Task: estimate the PBE result for LaYTaNbO₈ [No. 5] (remark: doubtful: it includes the strain energy of another functional's geometry).
Answer: formation energy -3.2 eV/atom

Q: What does PBEsol give for a (100) slab of Ru₅Rh₂ [No. 12] (slab thickness = 13.2 Å)?
A: The work function is 4.8 eV.

Task: estimate the PBEsol result for the (010) surface of PtPdGe2 [Pmn21] (11.4 Å film).
Answer: mean distance to the nearest neighbour 2.488 Å, distance between the film's outermost nuclei 10.51 Å and shortest distance between two atoms 2.458 Å

Q: What does MACE-MPA-0 (machine-learned potential) give for a substitutional Ga impurity at the Al site in Ta₃AlC₂ [No. 194] (substituted fraction x = 1/8)?
A: The substitution energy is 0.2 eV.

Q: What does WC give for HfZrTi₂Si₄ [No. 6]?
A: The density of states within about 0.4 eV of the Fermi level is 0.359 states/eV per atom.

Q: What does PBEsol give for a substitutional Nb impurity at the Zr site in tetragonal zirconium dioxide (substituted fraction x = 1/8)?
A: The substitution energy is 3.3 eV.

Q: What does PBEsol give for a (001) slab of titanium aluminide [No. 12] (slab thickness = 17.3 Å)?
A: The density of states within about 0.2 eV of the Fermi level is 0.819 states/eV per atom.

Task: estimate the PBEsol result for a (110) slab of L10 CoPt [No. 123] (slab thickness = 5.6 Å).
Answer: density of states within about 0.2 eV of the Fermi level 1.698 states/eV per atom, spin polarisation near the Fermi level -66.47 % and largest spin moment on one atom 2.028 μB